Within HISS, BiNbO4 in Cmc21, orthorhombic (remark: doubtful) is found to have a mean electron effective mass of 0.94 electron masses.

Rb4OSe in P4/mmm, tetragonal was studied in LDA, where its mean electron effective mass equals 0.32 electron masses.

Within r2SCAN, KBSiS4 in I-4, tetragonal is found to have a mean electron effective mass of 0.81 electron masses.

Within r2SCAN, KC2N2Br in C2/m, monoclinic (remark: doubtful) is found to have a mean electron effective mass of 1.30 electron masses.

Within PBEsol, BeAl2Se4 in I-4, tetragonal is found to have a mean electron effective mass of 0.39 electron masses.

Within PBEsol, ordered Sr0.25Ca0.75O in P-43m, cubic is found to have a mean electron effective mass of 0.41 electron masses.

Within r2SCAN, YInS3 in Pnma, orthorhombic is found to have a mean electron effective mass of 0.76 electron masses.

ScAuO2 in P63/mmc, hexagonal (under biaxial strain of -0.5% in the (0001) plane) was studied in LAK, where its mean electron effective mass equals 0.64 electron masses.

Sr4SbBiO in I4mm was studied in r2SCAN, where its mean electron effective mass equals 0.24 electron masses.

Within WC, RbLi2Bi in Pmmn, orthorhombic (remark: doubtful: the gap is so narrow that the bands may be inverted) is found to have a mean electron effective mass of 0.08 electron masses.

RbNaMgO2 in C2/c, monoclinic was studied in TM, where its mean electron effective mass equals 0.35 electron masses.

SrPbHf2O6 in Imm2, orthorhombic was studied in PBEsol, where its mean electron effective mass equals 0.48 electron masses.

ordered CdS0.75Te0.25 in P-4m2, tetragonal was studied in r2SCAN, where its mean electron effective mass equals 0.13 electron masses.

Within r2SCAN, BaGa2Se2Te2 in Cccm, orthorhombic is found to have a mean electron effective mass of 0.35 electron masses.

Within PBEsol, ScGaN2 in R-3m (on the lattice of ScInN2) is found to have a mean electron effective mass of 0.31 electron masses.

Within HLE17, Na3InP2 in Ibam is found to have a mean electron effective mass of 0.20 electron masses.

Be8Se7O in P3m1, trigonal was studied in r2SCAN, where its mean electron effective mass equals 0.39 electron masses.

Within r2SCAN, ordered Zn0.5Cd0.5S0.25Se0.25Te0.5 in Fmm2, orthorhombic is found to have a mean electron effective mass of 0.12 electron masses.

Within MS2, ordered Sr0.5Ca0.5Se0.5Te0.5 in R3m, rhombohedral is found to have a mean electron effective mass of 0.38 electron masses.

Within PBEsol, PbMg4TeS2Se2 in Cm, monoclinic is found to have a mean electron effective mass of 0.44 electron masses.

BeCdSi2P4 in I-4, tetragonal was studied in mBJ (remark: doubtful), where its mean electron effective mass equals 0.38 electron masses.

Within PBEsol, Mg4Hg2Se2TeS3 in C2 is found to have a mean electron effective mass of 0.15 electron masses.

NaInSTe in Cc, monoclinic was studied in r2SCAN, where its mean electron effective mass equals 0.26 electron masses.

MgCdZnMoO6 in R3, rhombohedral was studied in HSE06 (remark: doubtful), where its mean electron effective mass equals 1.57 electron masses.

CsGeSbBr6 in P312 was studied in PBEsol+D3(BJ), where its mean electron effective mass equals 0.64 electron masses.

Within r2SCAN, HfTi2SiC4 in P3m1, trigonal is found to have a mean electron effective mass of 0.67 electron masses.

Within r2SCAN, KGa2F7 in Cmmm, orthorhombic is found to have a mean electron effective mass of 0.48 electron masses.

CdGa4P4Se in R3m was studied in r2SCAN, where its mean electron effective mass equals 0.15 electron masses.

Within r2SCAN, Cs2Na3LiBiAs in Pm is found to have a mean electron effective mass of 0.13 electron masses.

SrGeSn2O6 in Imm2, orthorhombic was studied in r2SCAN (remark: doubtful: this method may have relaxed the cell to another structure than the given one), where its mean electron effective mass equals 0.63 electron masses.

Within r2SCAN, ordered CsIn0.5Ga0.5H2 in Amm2, orthorhombic is found to have a mean electron effective mass of 0.14 electron masses.

Within PBEsol, BiGaF6 in R-3, rhombohedral (remark: doubtful) is found to have a mean electron effective mass of 0.74 electron masses.